Computed values

Q: What does r2SCAN+D4 give for the (11-20) surface of GaB2P2Sb (space group P3m1) (9.0 Å film) (remark: doubtful: it includes the strain energy of another functional's geometry)?
A: The surface energy is 0.97 J/m².

Q: What does HSEsol give for P substituting for Se (P_Se) (next to 3 Cu and 1 Ti) in TiCu6GeSe8 (space group I-4m2, tetragonal) (substituted fraction x = 1/16)?
A: The density of states within about 0.4 eV of the Fermi level is 0.454 states/eV per atom.

Q: What does GAM give for the (11-20) surface plane of TlO3Cl (space group R3m, rhombohedral) (film 8.9 angstroms in thickness)?
A: The computed band gap is 4.19 eV.

Task: estimate the DFT (LDA) result for the (110) surface plane of Ti3Cu (space group P4/mmm, tetragonal) (film 4.0 angstroms in thickness).
Answer: density of states within about 0.2 eV of the Fermi level 1.477 states/eV per atom

Q: What does r2SCAN+D3(BJ) give for a neutral H interstitial in Bi2WO6 (space group P42/mnm) (36-atom cell, from the pure elements)?
A: The defect formation energy is 2.04 eV.

Task: estimate the MS-B86bl result for Ta2CSb2 (space group R-3m, rhombohedral).
Answer: computed band gap 0.00 eV

Q: What does hybrid DFT (HSE06) give for a neutral H interstitial in CaPt4Ge2 (space group P42/mnm) (28-atom cell, from the pure elements) (remark: doubtful: it includes the strain energy of another functional's geometry)?
A: The defect formation energy is 0.44 eV.

Q: What does PET-OMat-S (machine-learned potential) give for Ta2Mo2C3 (space group C2/m, monoclinic)?
A: The energy of formation is -0.41 eV per atom.

Q: What does DFT (r2SCAN) give for neutral Ta on the W site (Ta_W) in TaWRu6 (space group P4/mmm, tetragonal) (32-atom supercell, elemental reference states)?
A: The defect formation energy is -0.71 eV.

Task: estimate the HISS result for the (100) surface plane of LaCu2GaSn (space group P4/nmm, tetragonal) (film 8.7 angstroms in thickness).
Answer: computed band gap 0.00 eV

Task: estimate the hybrid DFT (HSE06) result for Na2InRhSe4 (space group P2/m, monoclinic).
Answer: volume 22.2 Å³ per atom

Task: estimate the DFT (r2SCAN) result for a (010) slab of CaAuZn2 (film thickness ~10 Å, plane indexed on the ordered lattice, Li replacing the outermost Ca atoms) (remark: doubtful).
Answer: density of states within about 0.2 eV of the Fermi level 0.355 states/eV per atom